Simulation summary

When AgF$_{3}$LiN$_{3}$Nb$_{2}$ (space group C2, No. 5) is calculated with GGA-PBE (remark: doubtful: the cell and its end members may not have kept one structure), the mixing energy relative to Li$_{2}$Nb$_{2}$N$_{3}$F$_{3}$ and Ag$_{2}$Nb$_{2}$N$_{3}$F$_{3}$ in the C2 structure is -19.86 meV/atom.